HSE06+BSE predicts that wolframite-type InTaO4 (+1% uniaxial strain along [010], other dimensions held) has a lowest direct exciton binding energy of 0.524 eV, a first bright exciton energy EX of 4.984 eV and a RI at 589 nm (incl. excitons) of 2.236.
DD-r²SCANH gives monoclinic ordered Ga0.5Al0.5N [Cm] (+2.25% uniaxial strain along [100], other dimensions held) a calculated energy gap of 4.8 eV.
MACE-MPA-0 (machine-learned potential) gives rhombohedral RbKBaSrI6 [R3] a modulus of rigidity (Hill average) of 3.99 GPa, a Young's modulus (Voigt–Reuss–Hill average) of 10.89 GPa, an elastic tensor component C11 of 20.04 GPa, an elastic tensor component C12 of 11.97 GPa, an elastic tensor component C13 of 11.21 GPa and an elastic tensor component C33 of 14.20 GPa.
ωB97X gives GaAsO4 [Cmmm] a calculated energy gap of 7.9 eV.
GGA-PBEsol gives monoclinic KClF2 [C2/m] a ρ_calc of 2.107 g/cm3, a mean NN distance of 2.066 angstrom, a unit-cell edge length a of 7.539 angstrom, a lattice constant b of 4.305 angstrom, a c-axis lattice parameter of 5.628 angstrom and a lattice angle β of the conventional cell of 103.9 °.
PET-MAD-S 1.6 (machine-learned potential) predicts that tetragonal Ca2Ir2ZnSi [P4mm] has a lowest zone-center optical phonon frequency (negative if imaginary) of 101.2 1/cm.
rVV10 predicts that VF5 [P4/n] (at 6 GPa) has a lowest zone-center optical phonon frequency (negative if imaginary) of 119.2 1/cm.
AM05 predicts that hexagonal Pd2Ge (+3% biaxial strain in the (0001) plane) has a calculated energy gap of 0.0 eV.